formula; system; functional; remark; ML thickness (top atom of uncoated substrate to top atom of film, leaving out H) [Å]
Co(0001) (clean surface); ordered monolayer of the sulfonic acid C12H26O3S (R-SO3H → RSO3* + ½ H2, R = dodecyl), 4.76 × 10¹⁴ molecules/cm², 1 per cell; rev-vdW-DF2; this kind of calculation missed its lab check; 15.5
Cu(100) (clean surface); ordered monolayer of the phosphonic acid C18H39O3P (R-PO(OH)2 → RPO3H* + ½ H2, R = octadecyl), 5.26 × 10¹⁴ molecules/cm², 2 per cell; rev-vdW-DF2; "this kind of calculation missed its lab check; a proton has passed between the heads, so the equation gives their average form"; 23.9
bare anatase TiO2(101); ordered monolayer of the phosphonic acid C10H6F17O3P (R-PO(OH)2 → RPO3H* + H*, R = 1H,1H,2H,2H-perfluorodecyl, H* on a surface anion), 3.45 molecules per nm², 2 per cell; rev-vdW-DF2; this kind of calculation missed its lab check; 15.3
Ru(0001) (clean surface); ordered monolayer of the phosphonic acid C4H11O3P (R-PO(OH)2 → RPO3* + H2, R = butyl), 3.17 × 10¹⁴ molecules/cm², 1 per cell; rev-vdW-DF2; this kind of calculation missed its lab check; 5.3
Ta(110) (clean surface); ordered monolayer of the phosphonic acid C10H6F17O3P (R-PO(OH)2 → RPO3H* + ½ H2, R = 1H,1H,2H,2H-perfluorodecyl), 3.26 × 10¹⁴ molecules/cm², 1 per cell; rev-vdW-DF2; this kind of calculation missed its lab check; 14.6
H-passivated Si(111) surface with one H per top-layer Si; ordered monolayer of the alkene C6H12 (Si-H* + R-CH=CH2 → Si-CH2CH2R*, R = butyl), 5.21 × 10¹⁴ molecules/cm², 2 per cell; rev-vdW-DF2; this kind of calculation missed its lab check; 8.2
W(110) (clean surface); ordered monolayer of the amine C8H19N (R-NH2 → RNH2*, R = octyl), 4.72 × 10¹⁴ molecules/cm², 1 per cell; rev-vdW-DF2; this kind of calculation missed its lab check; 11.1
Au(111) (clean surface); ordered monolayer of the thiol C12H10S (R-SH → RS* + ½ H2, R = biphenyl-4-yl), 4.58 × 10¹⁴ molecules/cm², 2 per cell; rev-vdW-DF2; "this kind of calculation missed its lab check; without the metal adatoms that real thiolates bind; without the herringbone reconstruction"; 9.7